First-principles data

r²SCAN gives the (105) facet of Ta-Os compound Ta3Os2 (I4/mmm) an electron work function of 4.6 eV.
r²SCAN gives CuZn2AlSe4 (I-42m) a total magnetic moment per atom of 0.0 μB per atom.
r²SCAN predicts that lanthanum zinc pentaborate (P21/c) has a total magnetic moment per atom of 0.0 μB per atom.
r²SCAN gives the (31-1) facet of iron germanide (C2/m) an electron work function of 4.4 eV.